First-principles data

According to BEEF-vdW, a 2D sheet of In2Ga2Se5Te [#8] (2-layer-thick film) (remark: doubtful) has an ionization energy of 5.93 eV.
According to DFT-HSE06, Cu2Al5 [#166] has a density of states within about 0.4 eV of the Fermi energy of 0.282 states/eV per atom.
According to r2SCAN+SOC, a Ti_{Sc} center in YScRhNi [#216] (substituted fraction x = 1/8) (remark: doubtful: it includes the strain energy of another functional's geometry) has a substitution energy E_sub of 0.74 eV.
At the DFT-PBEsol level, a Sr_{Ce} center in Mg2CeSi2 [#123] (16.7% Sr substitution) shows an a of 4.201 Å, a c-axis lattice parameter of 5.788 Å, a mean dopant-site bond length (CN = 16) of 3.406 Å and a ΔV_atom/V_atom of 1.694 %.
According to DFT-r2SCAN, Pt4Pd3Al [#12] has an a of 5.531 Å, a lattice parameter b of 5.532 Å and a c-axis lattice parameter of 8.232 Å.
According to MACE-MPA-0 (machine-learned potential), the (1 0 0) surface plane of BaCaSi [#62] (8.4 Å thin film) has an E_surf of 0.67 J/m^2.
At the DFT-r2SCAN level, a V_{C}⁰ center in TiZrCN [#160] (28-atom supercell) shows a density of states within about 0.4 eV of the Fermi energy of 0.304 states/eV per atom.
According to DFT-PBEsol, an Ag_{Ni} center in SrNiAl2 [#160] (12.5% Ag substitution) has a density of states within about 0.4 eV of the Fermi energy of 0.586 states/eV per atom.
According to optPBE-vdW, Co2Cu5 [#166] has a computed VBM–CBM gap of 0.00 eV.
At the DFT-PBEsol level, the (1 0 0) surface plane of Y3CBi [#127] (10.3 Å thin film) shows a density of states within about 0.2 eV of the Fermi energy of 0.857 states/eV per atom.
According to DFT-HSE06, a V_{As}⁰ center (next to 2 Al, 1 Ga and 1 In) in In3Ga2Al3As8 [#16] (32 atoms per supercell, pure elements as reference) (remark: doubtful: it includes the strain energy of another functional's geometry) has an E_f of 3.57 eV.
According to LAK, ScInN2 [#51] (remark: doubtful) has a mh* (harmonic average over directions) of 0.561 m_0.